Calculated properties

## Cu₂Al₂O₅ (C2/m, no. 12)
DFT-r2SCAN results
average volume per atom: 9.7 Å3/atom

## Ti₈Tc₃Ni₅ (Pm3̄m, no. 221)
DFT-r2SCAN results
density: 7.24 g/cm3
signed distance to the hull of all other phases (positive above): 27 meV atom⁻¹
cohesion energy: 5.43 eV atom⁻¹
D(EF): 0.84 per eV per atom

## La₅Mn₃N₈ (Pmmm, no. 47)
DFT-r2SCAN results
largest site-resolved magnetic moment: 2.94 Bohr magnetons
μ0M: 0.00 T
magnitude of the spin polarisation of the Fermi-level density of states: 0.00 %
energy of the lowest non-ferromagnetic order relative to the ferromagnetic state: -173 meV per magnetic atom

## MgSc₂TaS₆ (Pm, no. 6)
r²SCAN+rVV10 results
magnetization M: 0.00 Bohr magnetons per atom